First-principles data

DFT (r2SCAN) gives amorphous Ge₀.₃₇Te₀.₄₈Se₀.₁₅ (remark: a learned potential made the glass) a total dielectric constant (electronic + ionic) of 22.562.

DFT (r2SCAN) predicts that amorphous As₀.₀₇Se₀.₂₄S₀.₆₉ (remark: a learned potential made the glass) has a total dielectric constant (electronic + ionic) of 5.340.

DFT (r2SCAN) gives amorphous Hf₀.₆₉Zr₀.₂Al₀.₁₁O₁.₉₅ (remark: a learned potential made the glass) a total dielectric constant (electronic + ionic) of 18.667.

DFT (r2SCAN) predicts that amorphous Nb45Te55 oxide (remark: a learned potential made the glass) has a total dielectric constant (electronic + ionic) of 28.092.

DFT (r2SCAN) predicts that amorphous Si₀.₃₆As₀.₂₄Te₀.₄ (remark: a learned potential made the glass) has a total dielectric constant (electronic + ionic) of 12.346.

DFT (r2SCAN) gives amorphous Ta₀.₃₉Zr₀.₃₃Hf₀.₂₈O₂.₂ (remark: a learned potential made the glass) a total dielectric constant (electronic + ionic) of 20.117.

DFT (r2SCAN) predicts that amorphous Hf₀.₆₉La₀.₂₂Sc₀.₀₉O₁.₈₅ (remark: a learned potential made the glass) has a total dielectric constant (electronic + ionic) of 22.913.

DFT (r2SCAN) gives amorphous Ti₀.₇₃Ta₀.₁₄Zn₀.₁₃O₁.₉₄ (remark: a learned potential made the glass) a total dielectric constant (electronic + ionic) of 27.132.